crystal, symmetry, system, theory, result, observed
CoCu3Al, I4mm, -, PBEsol, unit-cell parameter a 2.921 Å; length of lattice vector c 13.68 Å; mass density 7.870 g/cc; average nearest-neighbor distance 2.462 Å, -
CeAuGe (cerium gold germanide), P63mc, (11-20) plane strained biaxially by -1.6%, PBEsol, unit-cell parameter a 4.364 Å; length of lattice vector c 7.656 Å; mass density 10.62 g/cc; average nearest-neighbor distance 2.715 Å; shortest Au–X distance (X in the first shell) 2.545 Å; maximum distance from Au to its first-shell neighbors 2.571 Å, "unstrained CeAuGe (NdPdSb type, P63mc): a = 4.457, c = 7.91 Å"
rhombohedral Bi, R-3m, -0.75% uniaxial strain along [11-20], r2SCAN, unit-cell parameter a 4.535 Å; length of lattice vector c 12.41 Å; mass density 9.470 g/cc; average nearest-neighbor distance 3.067 Å; shortest Bi–X distance (X in the first shell) 3.067 Å; maximum distance from Bi to its first-shell neighbors 3.632 Å, "unstrained Bi (rhombohedral, R-3m): a = 4.546, c = 11.862 Å (298 K, hexagonal axes); unstrained Bi (trigonal, R-3m): density 9.75 g/cm³ (298 K)"
Ge2HgS2Te, P-3m1, at 1.5 gigapascals, r2SCAN, unit-cell parameter a 3.979 Å; length of lattice vector c 9.553 Å; mass density 6.815 g/cc; average nearest-neighbor distance 2.743 Å; shortest S–X distance (X in the first shell) 2.688 Å; maximum distance from S to its first-shell neighbors 2.792 Å, -
KFeSe2 (potassium iron selenide), C2/c, (001) plane strained biaxially by -1.5%, r2SCAN, unit-cell parameter a 7.237 Å; b 11.59 Å; length of lattice vector c 5.680 Å; mass density 3.842 g/cc; average nearest-neighbor distance 2.622 Å; shortest K–X distance (X in the first shell) 3.427 Å, -
Cu2Sn2Te3 (copper tin telluride), P21/c, at 4 gigapascals, PBEsol, unit-cell parameter a 6.403 Å; b 8.719 Å; length of lattice vector c 6.755 Å; mass density 7.917 g/cc; average nearest-neighbor distance 2.665 Å; shortest Cu–X distance (X in the first shell) 2.603 Å, -
CH7Ga3O, P-1, (010) plane strained biaxially by -3.6%, rVV10, unit-cell parameter a 6.234 Å; b 7.310 Å; length of lattice vector c 8.276 Å; mass density 2.346 g/cc; average nearest-neighbor distance 1.504 Å; shortest Ga–X distance (X in the first shell) 1.550 Å, -
CaLi intermetallic, Pm-3m, -, r2SCAN, unit-cell parameter a 4.004 Å; mass density 1.216 g/cc; average nearest-neighbor distance 3.468 Å, -
Ti3RuCoCu intermetallic, I4/mmm, (001) plane strained biaxially by -1.5%, r2SCAN, unit-cell parameter a 4.235 Å; length of lattice vector c 18.64 Å; mass density 7.296 g/cc; average nearest-neighbor distance 2.613 Å; shortest Cu–X distance (X in the first shell) 2.647 Å; maximum distance from Cu to its first-shell neighbors 3.119 Å, -
CrNbCN, P4/mmm, (001) plane strained biaxially by +0.8%, PBEsol, unit-cell parameter a 3.100 Å; length of lattice vector c 4.179 Å; mass density 7.068 g/cc; average nearest-neighbor distance 2.089 Å; shortest C–X distance (X in the first shell) 2.089 Å; maximum distance from C to its first-shell neighbors 2.192 Å, -
Fe2AsI, R3m, at 6 gigapascals, rev-vdW-DF2, unit-cell parameter a 3.575 Å; length of lattice vector c 19.58 Å; mass density 7.208 g/cc; average nearest-neighbor distance 2.364 Å; shortest As–X distance (X in the first shell) 2.308 Å; maximum distance from As to its first-shell neighbors 2.397 Å, -
LaSiO, R-3m, -, r2SCAN, unit-cell parameter a 3.968 Å; length of lattice vector c 26.71 Å; mass density 5.006 g/cc; average nearest-neighbor distance 2.410 Å, -